Calculated properties

crystal	case	theory	remark	relative enthalpy at 298 K (vs. separated reactants) [kJ/mol]
product complex of the gas-phase protolysis Ir(CH2CHCHCH2)Cp + N2H4 → Ir(CH2CHCHCH2)(NH2NH) + CpH	singlet state	ωB97M-V//ωB97X-D3(BJ)	not checked against measurements	80.8